First-principles data

Q: What does r²SCAN give for the vacancy–vacancy complex (V_O–V_O) in baddeleyite-type hafnium oxide (O sites with 4 Hf ligands, mean bond length 2.20 Å, and 4 Hf ligands, mean bond length 2.20 Å, net spin moment 0 μB when the charge is -2 and 1 μB when it is -3) (remark: the spin is unsure; one charge would lose its carrier to a band; such energies were too low in their lab check)?
A: The vertical photoionization energy for electron emission from charge state -3 is 0.28 eV.

Q: What does HSE06 give for the Al–vacancy complex (Al_Ga–V_O) in beta-gallium oxide [C2/m, no. 12] (with the Ga site 6-coordinated by O (⟨d⟩ = 2.00 Å) and the O site 4-coordinated by Ga (⟨d⟩ = 2.01 Å), net spin moment 0 μ_B at q = +2, 1 μ_B at q = +1, q = +1 metastable) (remark: one charge is never the lowest (negative U); it has rearranged away from the named sites; the pair isn't bound at some charges; such energies were too low in their lab check)?
A: The vertical photoionization energy for electron emission from charge state +1 is 1.34 eV.